First-principles data

vdW-DF3-opt2 predicts that Li6GeSbSeS (I4mm) has a volume of 17.6 Å³ per atom.
SCAN gives Li5Al10Nb3V2N20 (P2_1) a volume of 11.0 Å³ per atom.
r²SCAN+rVV10 predicts that Os2O3Br4 (Pmmm) has a volume of 20.6 Å³ per atom.
r²SCAN predicts that Li2AgTaTe4 (P-42m) has a volume of 35.2 Å³ per atom.
r²SCAN+U gives Li2CoFeO4 (R-3m) a volume of 8.5 Å³ per atom.
r²SCAN predicts that Li4Cu3Ge2C6 (P-3m1) has a volume of 13.1 Å³ per atom.
r²SCAN gives BaAg3AuCd (P-6m2) a volume of 23.2 Å³ per atom.
r²SCAN+rVV10 gives InBi9Sb2 (P-3m1) a volume of 32.4 Å³ per atom.
r²SCAN predicts that RbCu3Sc2Te5 (Cmcm) has a volume of 26.0 Å³ per atom.
r²SCAN predicts that K8Ba4Y4Se11SI3Br (Pm) has a volume of 33.8 Å³ per atom.
r²SCAN+rVV10 gives CuAu2TaTe4 (P-42m) a volume of 28.4 Å³ per atom.
HSE predicts that LiCu5V2S8 (P-42m) has a volume of 21.2 Å³ per atom.